PBEsol gives SnGe (F-43m) a volume of 28.5 Å³/atom.

PET-MAD-S 1.6 (machine-learned potential) predicts that Ge3SnSi2N8 (P1) has a volume of 11.3 Å³/atom.